First-principles data

When La4CBiTe (Cmcm, No. 63) is calculated with r2SCAN+rVV10, the La–C nearest-neighbor distance is 2.34 Å, the La–Bi nearest-neighbor distance is 3.32 Å and the La–Te nearest-neighbor distance is 3.41 Å. When Ag2AuZn6 (C2/m, No. 12) is calculated with r²SCAN, the Ag–Zn nearest-neighbor distance is 2.63 Å and the Au–Zn nearest-neighbor distance is 2.63 Å. When La6NiRhIn2 (P-1) is calculated with r²SCAN, the La–Ni nearest-neighbor distance is 2.65 Å, the La–Rh nearest-neighbor distance is 2.79 Å and the La–In nearest-neighbor distance is 3.33 Å. When AgMnS2 (Cm, No. 8) is calculated with r²SCAN, the Mn–S nearest-neighbor distance is 2.35 Å and the Ag–S nearest-neighbor distance is 2.41 Å. We ran r2SCAN+rVV10 on KSeBr3 (P21/m) and found that its Se–Br nearest-neighbor distance is 2.60 Å and its K–Br nearest-neighbor distance is 3.28 Å. We ran r²SCAN on CaLaPt10Sb2 (R-3, No. 148) and found that its Pt–Sb nearest-neighbor distance is 2.52 Å, its smallest platinum–platinum separation d_min is 2.72 Å, its La–Pt nearest-neighbor distance is 3.10 Å and its Ca–Pt nearest-neighbor distance is 3.17 Å. When LaZnGa4 (Cmcm, No. 63) is calculated with r²SCAN, the smallest gallium–gallium separation d_min is 2.56 Å, the Zn–Ga nearest-neighbor distance is 2.56 Å and the La–Ga nearest-neighbor distance is 3.05 Å. When Zr3IrPdAuZn3 (P-6) is calculated with r²SCAN, the Au–Zn nearest-neighbor distance is 2.63 Å, the Pd–Zn nearest-neighbor distance is 2.65 Å, the Ir–Zn nearest-neighbor distance is 2.69 Å and the Zr–Ir nearest-neighbor distance is 2.74 Å. We ran r²SCAN on Ag3Mg2P5O16 (P2/c) and found that its P–O nearest-neighbor distance is 1.49 Å, its Mg–O nearest-neighbor distance is 2.03 Å and its Ag–O nearest-neighbor distance is 2.35 Å. We ran r²SCAN on AgCuCd2F8 (P-1) and found that its Cu–F nearest-neighbor distance is 1.89 Å, its Ag–F nearest-neighbor distance is 2.08 Å and its Cd–F nearest-neighbor distance is 2.27 Å. We ran r²SCAN on MgPd2In (Cmcm, No. 63) and found that its Mg–Pd nearest-neighbor distance is 2.74 Å and its Pd–In nearest-neighbor distance is 2.76 Å. When MgTiAu2 (Fm-3m) is calculated with r²SCAN, the Mg–Au nearest-neighbor distance is 2.81 Å and the Ti–Au nearest-neighbor distance is 2.81 Å. We ran r²SCAN on YSc5 (P-62m, No. 189) and found that its smallest scandium–scandium separation d_min is 3.29 Å and its Y–Sc nearest-neighbor distance is 3.35 Å. When CrFe5Al2 (I4/mmm, No. 139) is calculated with r²SCAN, the Cr–Fe nearest-neighbor distance is 2.53 Å, the Fe–Al nearest-neighbor distance is 2.53 Å and the smallest iron–iron separation d_min is 2.53 Å. We ran r2SCAN+rVV10 on Rb2Y2TiSe6 (C2/m, No. 12) and found that its Ti–Se nearest-neighbor distance is 2.61 Å, its Y–Se nearest-neighbor distance is 2.84 Å and its Rb–Se nearest-neighbor distance is 3.37 Å. When Hg2SnF8 (C2/m, No. 12) is calculated with r²SCAN, the Sn–F nearest-neighbor distance is 1.96 Å and the Hg–F nearest-neighbor distance is 2.22 Å.